Crystal  Space group  Case  Method  Remark  Result
NdMoN3  Pna21, orthorhombic  -  HSE06  4f levels left out  theoretical bandgap 1.91 eV
NaNbSb2O6  Pa-3, cubic  gap: HSE06, wavelength: 193, period: 100, width: 30, height: 150  r2SCAN+U with the gap of HSE06, with independent particles  -  n (film, λ = 193 nm) 2.06; extinction coefficient κ of the film at a wavelength of 193 nm 1.17
TiVO3  Pna21, orthorhombic  -  r2SCAN+U  -  mass density 4.40 g cm⁻³; energy relative to competing phases 59 meV/atom
Cd3Sb2O8  I41/a  -  r²SCAN  -  E_f -1.46 eV per atom
ordered Hf0.5Zr0.25Ti0.25N  R-3m, rhombohedral  -  linear response in r2SCAN  -  electron-phonon coupling constant λ 0.82
Fe5O7  F-43m, cubic  -  r2SCAN+U  -  mass density 4.13 g cm⁻³; energy relative to competing phases 165 meV/atom
Ti3Be2Ge2  Immm, orthorhombic  -  r²SCAN  -  net magnetic moment μ 0.00 μ_B/atom
scheelite-type LuVO4  I41/a, tetragonal  -  AMSET without the carriers' screening of phonons (r2SCAN's bands fitted to HSE06's, with spin-orbit coupling)  -  μe (AMSET, 900 K) 1 cm² V⁻¹ s⁻¹; peak n-type thermoelectric power factor S²σ at 900 K from AMSET 2.5 μW/(cm K²); Seebeck coefficient calculated with AMSET at 900 K and an electron concentration of 10¹⁹ cm⁻³ -564 uV/K; peak n-type ZT at 900 K with an assumed lattice thermal conductivity 0.21; AMSET electron mobility along the second-best axis at 900 K 1 cm² V⁻¹ s⁻¹; electron POP scattering rate at 900 K (undoped crystal) 751.1 per ps